Calculated properties

Sc4GeSe2O (P2/m) / DFT (r2SCAN) / volumetric mass density: 4.863 g/cm3 / mean nearest-neighbor separation: 2.516 angstrom / lattice constant a: 6.357 angstrom / b lattice parameter: 3.704 angstrom / lattice constant c: 6.540 angstrom / β (conventional cell): 109.0 degrees
orthorhombic W2MoZr3Si3 (Amm2) / DFT (r2SCAN) / volumetric mass density: 9.039 g/cm3 / mean nearest-neighbor separation: 2.633 angstrom / lattice constant a: 3.511 angstrom / b lattice parameter: 12.19 angstrom / lattice constant c: 7.053 angstrom / mean W-site bond distance (CN = 12): 2.893 angstrom
SrPtSe6 (P-1) / DFT (PBEsol) / volumetric mass density: 5.239 g/cm3 / mean nearest-neighbor separation: 2.505 angstrom / lattice constant a: 5.639 angstrom / b lattice parameter: 5.812 angstrom / lattice constant c: 7.790 angstrom / mean Sr-site bond distance (CN = 8): 3.177 angstrom
AgAlS2 (C2/c) / DFT (r2SCAN) / volumetric mass density: 3.929 g/cm3 / mean nearest-neighbor separation: 2.380 angstrom / lattice constant a: 8.605 angstrom / b lattice parameter: 9.117 angstrom / lattice constant c: 5.827 angstrom / β (conventional cell): 132.6 degrees [measured: AgAlS2 (chalcopyrite, I-42d): density 3.94 g/cm³]
tetragonal Cd2RhMg3 (P4/mmm) / DFT (PBEsol) / volumetric mass density: 6.077 g/cm3 / mean nearest-neighbor separation: 2.829 angstrom / lattice constant a: 3.277 angstrom / mean Cd-site bond distance (CN = 14): 3.134 angstrom
monoclinic ordered Pb2ZnSe1.5Te1.5 (Cm) / DFT (PBEsol) / volumetric mass density: 7.393 g/cm3 / mean nearest-neighbor separation: 2.741 angstrom / lattice constant a: 15.52 angstrom / b lattice parameter: 4.214 angstrom / lattice constant c: 12.33 angstrom / β (conventional cell): 118.4 degrees
trigonal MgBa2S3 (P-3m1) / hybrid DFT (HSE06) / volumetric mass density: 4.025 g/cm3 / mean nearest-neighbor separation: 2.959 angstrom / lattice constant a: 4.242 angstrom / lattice constant c: 10.46 angstrom / mean Ba-site bond distance (CN = 6): 3.127 angstrom
monoclinic ordered Ba0.5Ca0.5InAs0.5P0.5 (C2/m) / DFT (r2SCAN) / volumetric mass density: 4.948 g/cm3 / mean nearest-neighbor separation: 2.839 angstrom / lattice constant a: 22.98 angstrom / b lattice parameter: 4.257 angstrom / lattice constant c: 7.416 angstrom / β (conventional cell): 108.4 degrees